{"formula": "interstitial Na atom in hydrogenated amorphous silicon containing 10 at.% hydrogen", "case": "EF at midgap", "xc": "PBEsol on r²SCAN geometries", "remark": "not checked against measurements; a learned potential made the glass", "thermodynamically stable charge state [e]": 1}
{"formula": "Rb_i in amorphous Al2O3", "case": "EF at midgap", "xc": "PBEsol on r²SCAN geometries", "remark": "not checked against measurements; a learned potential made the glass", "thermodynamically stable charge state [e]": 1}
{"formula": "K_i in amorphous La2O3", "case": "EF at midgap", "xc": "r²SCAN+rVV10 on r²SCAN geometries", "remark": "not checked against measurements; a learned potential made the glass", "thermodynamically stable charge state [e]": 1}
{"formula": "germanium", "sg": "Fd-3m, #227", "case": "B substituting for Ge at the Lomer dislocation, Burgers vector 1/2⟨110⟩, line along ⟨110⟩, glide plane (001), core structure: 5/7 ring, one defect per 16.1 Å of line", "xc": "HSE06 on r²SCAN geometries", "remark": "not checked against measurements; an electronic state is unsure; the crystal between the cell's cores is strongly sheared", "ground-state charge of the core-segregated defect, Fermi level 12% of the gap above the valence band edge [e]": -1, "equilibrium charge state q in the bulk for EF = E_VBM + 12% of Eg [e]": -1}
{"formula": "Ru_i in amorphous Al2SiO5", "case": "EF at midgap", "xc": "DD-PBE0 on r²SCAN geometries", "remark": "not checked against measurements; a learned potential made the glass; a higher charge may be more stable", "thermodynamically stable charge state [e]": 1}
{"formula": "added Cd atom in organosilicate glass (SiCOH), methyl-to-silicon ratio 2:3", "case": "EF at midgap", "xc": "PBEsol on r²SCAN geometries", "remark": "not checked against measurements; the glass is a bond-switching model; no lower charge was tried", "thermodynamically stable charge state [e]": 0.00}
{"formula": "Y_i in amorphous Al2O3", "case": "EF at midgap", "xc": "DD-PBE0 on r²SCAN geometries", "remark": "not checked against measurements; a learned potential made the glass", "thermodynamically stable charge state [e]": 3}
{"formula": "added K atom in organosilicate glass (SiCOH), methyl-to-silicon ratio 2:3", "case": "EF at midgap", "xc": "PBEsol on r²SCAN geometries", "remark": "not checked against measurements; the glass is a bond-switching model", "thermodynamically stable charge state [e]": 1}